DFT results

Q: What does AM05 give for a (110)-oriented AlInZr2 surface (Pmmm, orthorhombic) (5.0-Å-thick slab)?
A: The calculated band gap is 0.00 eV.

Task: estimate the HSE06 result for the (11-20) surface of MgCd3STe3 (P3m1) (4.5 Å film).
Answer: calculated band gap 3.26 eV

Task: estimate the r²SCAN result for a (100)-oriented Zn2Hg2CdSe5 surface (I-4m2, tetragonal) (8.3-Å-thick slab).
Answer: calculated band gap 1.25 eV

Q: What does HSE06 give for AlCa2F8 (C2/m, monoclinic)?
A: The calculated band gap is 0.00 eV.

Task: estimate the HSE12 result for a thin film exposing the (11-20) face of Ga4N3P (~8 Å thick, indexed on the ordered crystal's axes, outermost P replaced by As).
Answer: calculated band gap 1.53 eV

Q: What does HSE06 give for the (001) surface of MgSi2O5 (Cmcm) (9.6 Å film)?
A: The calculated band gap is 5.19 eV.

Q: What does MS-B86bl give for As3S2 (C2/m)?
A: The calculated band gap is 0.00 eV.

Q: What does HSE06 give for Al2Au4Sr3 (C2/m, monoclinic)?
A: The calculated band gap is 0.00 eV.

Task: estimate the HSE06 result for a (100)-oriented Zn9Sc2Ca surface (C2/m, monoclinic) (12.8-Å-thick slab).
Answer: calculated band gap 0.00 eV

Experimentally, bulk AgGaTe2 (chalcopyrite, I-42d) has a band gap of 1.31 eV (300 K, direct).
Q: What does LDA give for the (010) surface of AgGaTe2 (P21/c) (8.2 Å film)?
A: The calculated band gap is 1.17 eV.

Q: What does HSE12s give for the (001) surface of HfPtPd2 (Cmcm) (9.2 Å film)?
A: The calculated band gap is 0.00 eV.

Q: What does HISS give for Mg2BaO3 (Immm, orthorhombic)?
A: The calculated band gap is 5.42 eV.

Q: What does LDA give for Ga4Ag4TeSSe6 (P1, triclinic)?
A: The calculated band gap is 0.00 eV.

Task: estimate the PBEsol+DMFT result for NiCuCo2P2 (P-4m2, tetragonal).
Answer: calculated band gap 0.00 eV

Task: estimate the HSEsol result for SnCd3S4 (I-42m).
Answer: calculated band gap 1.87 eV

Q: What does r²SCAN give for a (010) film of Pd8AgZn2 (about 10 Å thick (on the ordered crystal's own axes), with Au for the outermost Pd)?
A: The calculated band gap is 0.00 eV.

Task: estimate the r²SCAN result for Ag3RhSc4 (P4/mmm, tetragonal).
Answer: calculated band gap 0.00 eV

Task: estimate the v2-sregTM result for TiS (P-6m2, hexagonal).
Answer: calculated band gap 0.00 eV

Q: What does rev-vdW-DF2 give for an ultrathin sheet of VWS4 (Pmma, orthorhombic) (1 ML)?
A: The calculated band gap is 0.00 eV.

Q: What does HSE12s give for a (0001)-oriented Cu2Rh surface (P-3m1, trigonal) (6.3-Å-thick slab)?
A: The calculated band gap is 0.00 eV.

Task: estimate the HSEsol result for CrV3Nb2W2C6 (Pm, monoclinic).
Answer: calculated band gap 0.00 eV

Task: estimate the HSE06 result for the (11-20) surface of La3N2S (P-3m1) (5.7 Å film).
Answer: calculated band gap 0.00 eV

Q: What does HISS give for the (010) surface of Ag2In (Pnma) (6.3 Å film)?
A: The calculated band gap is 0.00 eV.

Q: What does HISS give for YMnC2 (P63/mmc)?
A: The calculated band gap is 0.00 eV.

Q: What does HSE06 give for a (001)-oriented Mo6NbTa5 surface (Immm, orthorhombic) (6.8-Å-thick slab)?
A: The calculated band gap is 0.00 eV.

Q: What does HSE06 give for PdHo2BaO5 (P4/mbm, tetragonal)?
A: The calculated band gap is 4.05 eV.

Task: estimate the HSE06 result for YLiS2 (R-3m, rhombohedral).
Answer: calculated band gap 2.88 eV

Task: estimate the HSEsol result for Sn5In2 (Immm, orthorhombic).
Answer: calculated band gap 0.00 eV

Task: estimate the DD-RSH-CAM result for PbMg2Se2Te (Cmc21, orthorhombic).
Answer: calculated band gap 2.57 eV

Q: What does HISS give for an ultrathin sheet of La2GeI2 (P-3m1, trigonal) (1 ML)?
A: The calculated band gap is 0.87 eV.

Task: estimate the HISS result for a (0001)-oriented W2Ta5 surface (R-3m, rhombohedral) (6.5-Å-thick slab).
Answer: calculated band gap 0.00 eV

Q: What does r²SCAN give for HgCd2ZnLa4Si4 (C2, monoclinic)?
A: The calculated band gap is 0.00 eV.